DFT results

[SCAN] BaSrHfPbO6 (F-43m) (remark: doubtful): m_h* (harmonic average over directions) = 1.273 m_e
[PBE] Cu2NI (I-4m2), at 8 GPa: average DOS within approximately ±0.2 eV of the Fermi level = 0.624 states/eV per atom, average electron speed at the Fermi level = 3.609 10⁵ m/s
[PET-OMat-S (machine-learned potential)] Co3NiSi8 (C2/m), biaxial ε_∥ = +2.4%, (100) plane: strain energy = 11.50 meV per atom, average in-plane stress (tensile positive) = 5.919 GPa
[MACE-MPA-0 (machine-learned potential)] W4C3 (R-3m) (remark: without LO-TO splitting): highest-frequency Γ mode without LO–TO splitting = 506 1/cm
[PBE] MnNbAs2 (P-3m1), biaxial ε_∥ = +1%, (0001) plane (remark: doubtful: it relaxed to a cell whose proportions differ from the given one's by over 8%): computed energy gap = 0.0 eV
[PBE] SrAl2TiO6 (P4/mmm), fixed SrAl2ZrO6 cell: computed minimum direct band gap = 0.870 eV
[r2SCAN] RuGe (Pm-3m): G_VRH = 73.29 GPa, isotropic Young's modulus in the Voigt–Reuss–Hill (VRH) scheme = 199.2 GPa, C11 = 435.3 GPa, C12 = 135.4 GPa, C44 = 43.36 GPa, Voigt-Reuss-Hill Poisson ratio ν_VRH = 0.359
[PBEsol] Ga2AlSbAs2 (I-4m2): bulk modulus B = 63 GPa